Simulation summary

PBE+D3(BJ) gives HfSTe [R3m] an electronic density of states near the Fermi level (within about 0.2 eV) of 0.211 states/eV per atom and a mean Fermi velocity ⟨v$_F$⟩ of 4.538 10⁵ m/s.